DFT results

With HISS, we obtain for a 2Ga+1Al-backed N dangling-bond trap near SiO$_{2}$ on polar-face Al$_{0.25}$Ga$_{0.75}$N (0.8 Å into the Al0.25Ga0.75N from interface 2, the N face, (000-1), of Al0.25Ga0.75N against SiO2, total charge 0, reaction: N-H → bare N + H on a nearby anion) (remark: one path at one site in one model; not checked against measurements) an activation energy of the forward reaction of 1.56 eV, a reverse activation energy of 0.27 eV and a total-energy change from initial to final state of 1.29 eV.